Task: estimate the PBE+D3(BJ) result for a sheet of ZrGeTe4 (space group Cmc2_1, #36) (2 layers).
Answer: orientationally averaged effective hole mass (harmonic average) 0.245 mₑ

Q: What does DFT-r2SCAN give for Cs3P2BrCl8 (space group C2/m)?
A: The orientationally averaged effective hole mass (harmonic average) is 0.958 mₑ and the excess enthalpy over a mechanical mixture of P-3m1 Cs3P2Cl9 and P-3m1 Cs3P2Br9 is 1.161 meV per atom.

Q: What does vdW-DF-C09 give for a sheet of Cu2Bi2Al2S3Cl8 (space group P6_3/m, #176) (1 layer)?
A: The orientationally averaged effective hole mass (harmonic average) is 0.309 mₑ.

Task: estimate the DFT-PBE result for Al6Sb4AsP (space group C222, #21).
Answer: orientationally averaged effective hole mass (harmonic average) 0.189 mₑ, highest zone-center phonon frequency of the computed cell 365.3 cm^-1 and excess enthalpy over a mechanical mixture of I-4m2 Al3Sb2P and I-4m2 Al3Sb2As -0.554 meV per atom

Q: What does DFT-PBEsol give for a sheet of alpha-molybdenum ditelluride (3 layers) (remark: doubtful)?
A: The orientationally averaged effective hole mass (harmonic average) is 1.989 mₑ.

Q: What does DFT-PBE give for LaYTa2O8 (space group C2)?
A: The orientationally averaged effective hole mass (harmonic average) is 2.115 mₑ.

Q: What does DFT-PBEsol give for Rb2Al2As2O7 (space group Imm2, #44) (remark: doubtful)?
A: The orientationally averaged effective hole mass (harmonic average) is 2.305 mₑ.

Q: What does DFT-r2SCAN give for Mg4Cd3O7 (space group C2/m)?
A: The orientationally averaged effective hole mass (harmonic average) is 1.243 mₑ.

Q: What does DFT-PBEsol give for La3ScCo4Te4 (space group P-43m, #215)?
A: The orientationally averaged effective hole mass (harmonic average) is 1.649 mₑ.

Q: What does DFT-PBE give for Al4PBi2Sb (space group I-42m, #121)?
A: The orientationally averaged effective hole mass (harmonic average) is 0.123 mₑ.

Q: What does PBE+D3 give for Bi2Sb2TeS5 (space group Cm, #8)?
A: The orientationally averaged effective hole mass (harmonic average) is 0.402 mₑ.

Task: estimate the revPBE+D3(BJ) result for BaSr3Si4N8 (space group Cm, #8).
Answer: orientationally averaged effective hole mass (harmonic average) 0.848 mₑ